crystal & symmetry & system & functional & remark & result \\
\hline
Co4Pd & Immm & - & DFT-PBE & - & lattice constant a 2.586 Å; lattice constant b 3.532 Å; lattice constant c 13.02 Å; density 9.556 g/cm³; mean distance to the nearest neighbour 2.440 Å; shortest distance between two atoms 2.404 Å \\
Cu$_2$WS$_4$ (copper tungsten sulfide) & P$\bar{4}$2m & - & hybrid DFT (HSE06) & - & calculated smallest direct gap 2.584 eV \\
In2GaAlO6 & P-6m2 & Ge substituting for Ga, 1 in 4 & MACE-MPA-0+D3(BJ) (machine-learned potential) & - & substitution energy 1.18 eV \\
tetragonal lanthanum oxychloride & - & Te substituting for Cl (Te$_\text{Cl}$), 1 in 8 & DFT (r2SCAN) & - & net spin moment of the cell 1 μB; largest spin moment on one atom 0.406 μB \\
ZrHfGe$_2$O$_8$ & I$\bar{4}$ & - & DFT (r2SCAN) & doubtful & hole mass (harmonic mean over directions) 1.443 m_e \\
α-arsenic tritelluride & C2/m & isolated sheet, 2 layers & HSE06@PBE & - & ionization energy 4.91 eV \\
fcc elemental silver(111) slab & - & 21.1 Å film & DFT-PBEsol & - & mean distance to the nearest neighbour 2.862 Å; distance between the film's outermost nuclei 18.72 Å; shortest distance between two atoms 2.856 Å \\
Ge$_4$Si$_3$C(010) slab & Cm & 3.8 Å film & DFT-PBEsol & - & calculated smallest direct gap 0.612 eV \\
HfZrNiP & P21/m & (010) surface, 7.2 Å film & PET-OMat-S (machine-learned potential) & - & surface energy 2.01 J/m2 \\
FeAs$_2$ (iron diarsenide) & - & (100)-oriented film, about 10 Å thick & DFT (r2SCAN) & doubtful & work function 4.79 eV \\
SiGe & P3m1 & Sb substituting for Si (Sb$_\text{Si}$), 1 in 18 & DFT (r2SCAN) & - & lattice constant a 3.928 Å; lattice constant c 6.506 Å; mean distance from the doped site to its 4 nearest neighbours 2.607 Å; change in volume per atom 1.986 % \\
SrCaSbI & P4/mmm & (110) surface, 16.5 Å film & PBE+D4 & - & surface energy 0.37 J/m2 \\
TiVSi4 & P21/m & - & PET-OMat-S (machine-learned potential) & - & lowest optical phonon at the zone centre (negative if imaginary) 168.8 cm⁻¹ \\
Ag$_3$Mg(100) slab & I4/mmm & 4.1 Å film & PW91 & - & density of states within about 0.2 eV of the Fermi level 0.378 states/eV per atom \\
Al$_2$Ni(001) slab & Immm & 4.0 Å film & DFT-PBE & - & work function 4.14 eV \\
KBiS2 & R-3m & (11-20) surface, 8.2 Å film & DFT-PBEsol & - & mean distance to the nearest neighbour 2.709 Å; distance between the film's outermost nuclei 6.704 Å; shortest distance between two atoms 2.556 Å \\